Computed values

r2SCAN meta-GGA gives Ca₂PtAuAl₄ [Amm2, #38] (remark: metallic, and in good metals electrons carry most of the heat) a Pugh's ductility index (B/G) of 1.46, a longitudinal acoustic velocity of 4.59 km s⁻¹, a sound velocity v_T (shear mode) of 2.74 km s⁻¹, an average acoustic velocity of 3.04 km s⁻¹, a Debye temperature (Θ_D) of 333 K and a minimum lattice thermal conductivity κ_min of 0.76 W/(m·K). r2SCAN meta-GGA predicts that Y₃RuZn [Fmmm, #69] (remark: metallic, and in good metals electrons carry most of the heat) has a Pugh's ductility index (B/G) of 3.79, a longitudinal acoustic velocity of 3.74 km s⁻¹, a sound velocity v_T (shear mode) of 1.65 km s⁻¹, an average acoustic velocity of 1.87 km s⁻¹, a Debye temperature (Θ_D) of 193 K and a minimum lattice thermal conductivity κ_min of 0.47 W/(m·K). r2SCAN meta-GGA gives ScRuCuZn [Pmmm, #47] (remark: metallic, and in good metals electrons carry most of the heat) a Pugh's ductility index (B/G) of 2.43, a longitudinal acoustic velocity of 5.30 km s⁻¹, a sound velocity v_T (shear mode) of 2.73 km s⁻¹, an average acoustic velocity of 3.06 km s⁻¹, a Debye temperature (Θ_D) of 374 K and a minimum lattice thermal conductivity κ_min of 1.0 W/(m·K). r2SCAN meta-GGA predicts that CaPdPt₂ [R-3m, #166] (remark: metallic, and in good metals electrons carry most of the heat) has a Pugh's ductility index (B/G) of 2.47, a longitudinal acoustic velocity of 4.36 km s⁻¹, a sound velocity v_T (shear mode) of 2.23 km s⁻¹, an average acoustic velocity of 2.50 km s⁻¹, a Debye temperature (Θ_D) of 283 K and a minimum lattice thermal conductivity κ_min of 0.71 W/(m·K). r2SCAN meta-GGA gives NbCo₄Ru [F-43m, #216] (remark: metallic, and in good metals electrons carry most of the heat) a Pugh's ductility index (B/G) of 2.33, a longitudinal acoustic velocity of 6.13 km s⁻¹, a sound velocity v_T (shear mode) of 3.20 km s⁻¹, an average acoustic velocity of 3.58 km s⁻¹, a Debye temperature (Θ_D) of 461 K and a minimum lattice thermal conductivity κ_min of 1.3 W/(m·K). r2SCAN meta-GGA predicts that Sc₅Bi₃ [P6₃/mcm, #193] (remark: metallic, and in good metals electrons carry most of the heat) has a Pugh's ductility index (B/G) of 1.92, a longitudinal acoustic velocity of 4.06 km s⁻¹, a sound velocity v_T (shear mode) of 2.26 km s⁻¹, an average acoustic velocity of 2.51 km s⁻¹, a Debye temperature (Θ_D) of 258 K and a minimum lattice thermal conductivity κ_min of 0.57 W/(m·K). r2SCAN meta-GGA gives La₃AgAl₃Si₂ [P-62m, #189] (remark: metallic, and in good metals electrons carry most of the heat) a Pugh's ductility index (B/G) of 2.54, a longitudinal acoustic velocity of 4.56 km s⁻¹, a sound velocity v_T (shear mode) of 2.32 km s⁻¹, an average acoustic velocity of 2.59 km s⁻¹, a Debye temperature (Θ_D) of 272 K and a minimum lattice thermal conductivity κ_min of 0.63 W/(m·K). r2SCAN meta-GGA gives ordered Ta₂Sn₀.₅Ge₀.₅C [P-6m2, #187] (remark: metallic, and in good metals electrons carry most of the heat) a Pugh's ductility index (B/G) of 2.10, a longitudinal acoustic velocity of 5.00 km s⁻¹, a sound velocity v_T (shear mode) of 2.70 km s⁻¹, an average acoustic velocity of 3.01 km s⁻¹, a Debye temperature (Θ_D) of 364 K and a minimum lattice thermal conductivity κ_min of 0.95 W/(m·K). r2SCAN meta-GGA predicts that Cu₈Al [I4/mmm, #139] (remark: metallic, and in good metals electrons carry most of the heat) has a Pugh's ductility index (B/G) of 2.83, a longitudinal acoustic velocity of 5.25 km s⁻¹, a sound velocity v_T (shear mode) of 2.57 km s⁻¹, an average acoustic velocity of 2.89 km s⁻¹, a Debye temperature (Θ_D) of 379 K and a minimum lattice thermal conductivity κ_min of 1.1 W/(m·K). r2SCAN meta-GGA predicts that CaCu₄As₂ [R-3m, #166] (remark: metallic, and in good metals electrons carry most of the heat) has a Pugh's ductility index (B/G) of 4.09, a longitudinal acoustic velocity of 4.24 km s⁻¹, a sound velocity v_T (shear mode) of 1.82 km s⁻¹, an average acoustic velocity of 2.06 km s⁻¹, a Debye temperature (Θ_D) of 244 K and a minimum lattice thermal conductivity κ_min of 0.69 W/(m·K). r²SCAN+rVV10 predicts that Ba₂ZnZrSe₅ [Cmc2₁, #36] has a Pugh's ductility index (B/G) of 1.87, a longitudinal acoustic velocity of 3.73 km s⁻¹, a sound velocity v_T (shear mode) of 2.08 km s⁻¹, an average acoustic velocity of 2.32 km s⁻¹, a Debye temperature (Θ_D) of 228 K and a minimum lattice thermal conductivity κ_min of 0.48 W/(m·K). r2SCAN meta-GGA predicts that Li₂US₃ [C2/m, #12] has a Pugh's ductility index (B/G) of 1.78, a longitudinal acoustic velocity of 3.93 km s⁻¹, a sound velocity v_T (shear mode) of 2.23 km s⁻¹, an average acoustic velocity of 2.48 km s⁻¹, a Debye temperature (Θ_D) of 271 K and a minimum lattice thermal conductivity κ_min of 0.63 W/(m·K). r2SCAN meta-GGA gives Ti₃PO₂ [P-3m1, #164] (remark: metallic, and in good metals electrons carry most of the heat) a Pugh's ductility index (B/G) of 2.06, a longitudinal acoustic velocity of 7.40 km s⁻¹, a sound velocity v_T (shear mode) of 4.02 km s⁻¹, an average acoustic velocity of 4.48 km s⁻¹, a Debye temperature (Θ_D) of 589 K and a minimum lattice thermal conductivity κ_min of 1.7 W/(m·K). r2SCAN meta-GGA gives Ba₃Y₂MoO₉ [P-3m1, #164] a Pugh's ductility index (B/G) of 1.82, a longitudinal acoustic velocity of 6.17 km s⁻¹, a sound velocity v_T (shear mode) of 3.47 km s⁻¹, an average acoustic velocity of 3.86 km s⁻¹, a Debye temperature (Θ_D) of 461 K and a minimum lattice thermal conductivity κ_min of 1.2 W/(m·K). r²SCAN+rVV10 predicts that Tl₂Sn₂S₅ [C2/c, #15] has a Pugh's ductility index (B/G) of 2.29, a longitudinal acoustic velocity of 3.11 km s⁻¹, a sound velocity v_T (shear mode) of 1.63 km s⁻¹, an average acoustic velocity of 1.82 km s⁻¹, a Debye temperature (Θ_D) of 183 K and a minimum lattice thermal conductivity κ_min of 0.40 W/(m·K). r2SCAN meta-GGA predicts that La₂Ni₄CuP₃ [P-4m2, #115] (remark: metallic, and in good metals electrons carry most of the heat) has a Pugh's ductility index (B/G) of 2.22, a longitudinal acoustic velocity of 5.56 km s⁻¹, a sound velocity v_T (shear mode) of 2.95 km s⁻¹, an average acoustic velocity of 3.30 km s⁻¹, a Debye temperature (Θ_D) of 395 K and a minimum lattice thermal conductivity κ_min of 1.0 W/(m·K).